{"formula": "amorphous 5:1:6 indium-gallium-zinc oxide", "case": "In atom (bonded to 6 O; to 5 O without the defect; 3.66 Å from the defect) at an O vacancy (charge 0; the missing O was bonded to 4 Zn; nearest metals Zn at 1.5 Å, Zn at 1.6 Å, Zn at 1.7 Å, Zn at 2.9 Å and Zn at 3.2 Å)", "xc": "r2SCAN", "remark": "not checked against measurements; a learned potential made the glass; with the core hole its sign may differ", "initial-state In 1s core-level binding energy shift relative to the In average in the defect-free film [eV]": -0.32, "change in the atom's initial-state In 1s binding energy on introducing the defect [eV]": -0.17}